Computed values

Sr2ScNbO6 (C2/m); MACE-MPA-0 (machine-learned potential); formation energy -3.25 eV/atom
FeCo2PtB2 (Fmm2); PBEsol+DMFT; largest paramagnetic-state d-shell local moment at long times 1.590 Bohr magnetons; maximum equal-time d-shell moment 2.218 Bohr magnetons; effective mass enhancement 2.439
Ti3InSi2 (P4/mmm), on the lattice of Ti3InAl2; DFT-HSE06; density of states N(E) averaged over approximately EF ± 0.2 eV 0.407 states/eV per atom
GaAlIn3BAs6 (Cm); GAM; alloy formation enthalpy from the Cm parent compounds GaAl4BAs6 and GaIn4BAs6 -10.10 meV per atom
MgCuGa (P-62m), on the lattice of MgCuAl; optB86b-vdW; density of states N(E) averaged over approximately EF ± 0.2 eV 0.336 states/eV per atom
CuAgCdSnSTe3 (P1); DFT (LDA); theoretical VBM–CBM gap 0.00 eV
BaSr2In (I4/mmm); DFT-PBEsol; density of states N(E) averaged over approximately EF ± 0.2 eV 0.933 states/eV per atom; Voigt–Reuss–Hill shear modulus 10.15 GPa; E_VRH 25.26 GPa; c11 32.94 GPa; c12 5.71 GPa; c13 12.82 GPa
Na2RhO2F (P-3m1); DFT-HSE06; formation energy -1.80 eV/atom
TlGaSSe (R3m); MACE-MPA-0+D3(BJ) (machine-learned potential); c44 12.46 GPa; isotropic Poisson ratio (VRH) 0.273
ScZr2Al6 (P6/mmm), on the lattice of ScZr2Ga6; DFT-HSE06; theoretical VBM–CBM gap 0.00 eV
AgHI2 (I4/mcm); DFT (LDA) (remark: doubtful); directional harmonic mean hole mass ⟨1/mh*⟩⁻¹ 1.179 m_e
CaGeP2 (I-42d); DFT-HSE06; volume 23.1 A^3/atom
Er2BiN2 (I4/mmm); DFT-PBEsol; net magnetic moment μ 1.13 Bohr magnetons per atom
Rb2PdH6 (Fm-3m), +0.8% uniaxial strain along [110]; DFT-r2SCAN; volume 17.3 A^3/atom
V3Ge2Sn (Imm2); DFT-PBEsol (remark: doubtful: it relaxed to a cell whose proportions differ from the given one's by over 8%); lowest optical phonon frequency at Γ (imaginary shown as negative) -60.42 cm⁻¹
HfPtPd2 (P4/mmm); SevenNet-0 (machine-learned potential); volume 16.3 A^3/atom
SnGeSi4 (P3m1), at 1 GPa; DFT-PBEsol; volume 22.4 A^3/atom
PtCoSi2 (P21); rSCAN; density of states N(E) averaged over approximately EF ± 0.2 eV 0.367 states/eV per atom
Ta2NbPd6Al3 (Cmmm); SCAN (remark: doubtful: it includes the strain energy of another functional's geometry); alloy formation enthalpy from the P4/mmm parent compounds NbPd2Al and TaPd2Al -1.004 meV per atom
MgCd2Zn3Se6 (Pmm2); DFT-PBEsol (remark: doubtful); static εr 10.2
TlCdInI6 (P312); DFT-r2SCAN; electron band mass 0.73 m_e
CoIrSb2Te2 (P21); LDA+U; alloy formation enthalpy from the P213 parent compounds IrSbTe and CoSbTe 10.89 meV per atom
Cs2NaInBr4 (P2/m); AM05; formation energy -1.43 eV/atom
Ta2NbPt (Fm-3m); DFT (LDA); density of states N(E) averaged over approximately EF ± 0.2 eV 0.982 states/eV per atom; ⟨vF⟩ 3.581 10⁵ m/s; Voigt–Reuss–Hill shear modulus 91.03 GPa; E_VRH 243.1 GPa; c11 339.2 GPa; c12 198.9 GPa